First-principles data

At the DFT-HSE06 level, the Mg_Sc defect in InZnPd₄Sc₂ (space group R3̄m) (1 out of 8) shows a ΔE_sub of 0.72 eV.
According to DFT-PBEsol, Mn substituting for Cr in Ta3W4Cr (space group P4/mmm) (1 in 4) has a ΔE_sub of 0.09 eV.
At the optB88-vdW level, the I_Se defect in BiBa₄Se₂ (space group I4₁/amd) (1 out of 8) (remark: doubtful: it includes the strain energy of another functional's geometry) shows a ΔE_sub of 0.99 eV.
At the DFT-r2SCAN level, the Cd_Al defect (site 3 of 5) in Al₁₂Ga₃Zn (space group P4/mmm) (1 out of 24) shows a ΔE_sub of 0.58 eV.